DFT results

ordered PbS0.5Se0.5 [R-3m], uniaxial [1-100] strain of -1.5% | PET-MAD-S 1.6 (machine-learned potential) | strain energy per atom 0.947 meV per atom | longitudinal stress in uniaxial tension (+) or compression (−) -0.717 GPa
VTa3Se8, 2D sheet | r²SCAN (remark: doubtful: it includes the strain energy of another functional's geometry) | enthalpy of formation -0.85 eV atom⁻¹
TaMo [Cmmm] | GGA-PBE | bulk modulus B 225 GPa
Tl2Pb3O5F2 [I4/mmm] | rVV10 | calculated energy band gap 0.24 eV
NiGeAs [F-43m] | GGA-PBE | DOS within ~0.2 eV of E_F 0.606 states/eV per atom | Fermi-surface average of v_F 6.098 10⁵ m/s
TiVSi4 [Amm2] | MS2 | DOS within ~0.2 eV of E_F 0.457 states/eV per atom
Zr3La4O12 [R-3], -0.8% isotropic strain within the (10-10) plane | GGA-PBE | volume per atom 13.9 A^3/atom
α-trilithium nitride, uniaxial [0001] strain of -0.5% | GW (G0W0@PBEsol) | calculated energy band gap 1.88 eV; vs experiment: unstrained Li3N (P6/mmm): band gap = 2.2 eV (300 K)
PtSn2S5Se [Cm], +3% isotropic strain within the (100) plane | GGA-PBE (remark: doubtful: the k-points may have missed a band edge, or a crossing of bands) | m_e* 1.17 mₑ
D022 TiAl3 [I4/mmm], +3% biaxial strain in the (001) plane, other dimensions held | LDA | DOS within ~0.2 eV of E_F 0.524 states/eV per atom | Fermi-surface average of v_F 4.020 10⁵ m/s
Sn2GeSiO8 [Cmmm], +1.2% uniaxial strain along [001] | MACE-MPA-0 (machine-learned potential) | strain energy per atom 1.373 meV per atom | longitudinal stress in uniaxial tension (+) or compression (−) 3.447 GPa
SnPbSSe [P2_1/m] | GGA-PBEsol | D_calc 6.994 g/cm3 | average distance from each atom to its closest neighbor 2.908 angstrom